{"compound": "Ti2VCN2", "space_group": "No. 164", "system": "-0.8% uniaxial deformation along [0001]", "method": "PET-MAD-S 1.6 (machine-learned potential)", "energy difference ΔE with respect to the unstrained lattice [meV/atom]": 0.637, "uniaxial stress (+ tensile, − compressive) [GPa]": -2.713}
{"compound": "CsHSO4", "space_group": "P21/c", "method": "PBE", "calculated minimum direct band gap [eV]": 5.397}